| Compound | Symmetry | Method | Result |
|---|---|---|---|
| Ag2GaAlTe4 | I-4 | r2SCAN | lattice thermal conductivity along a at 300 K by the Boltzmann equation in r2SCAN 1.67 W/(m K); lattice thermal conductivity along b at 300 K by the Boltzmann equation in r2SCAN 1.67 W/(m K); lattice thermal conductivity along c at 300 K by the Boltzmann equation in r2SCAN 1.61 W/(m K); free path beyond which half of the heat is carried at 300 K by the Boltzmann equation in r2SCAN 72.4 nm; mean lattice thermal conductivity with one isotope of each element at 300 K by the Boltzmann equation in r2SCAN 1.66 W/(m K); share of the heat-carrying phonons' scattering that is by four-phonon collisions at 300 K by the Boltzmann equation in r2SCAN 24.3 % |
| CdIn4P4Se | I-4 | r²SCAN+rVV10 | theoretical band gap 0.9 eV |